Computed values

compound	case	theory	remark	¹¹⁵In C_Q [MHz]
amorphous InGaZnO4 of low density (5.53 g/cm³)	In atom (bonded to 6 O at 2.16 to 2.32 Å), defect-free, quenched sample 2	HSE06 on r2SCAN geometries	such values missed their lab check, which had only other elements; a learned potential made the glass	126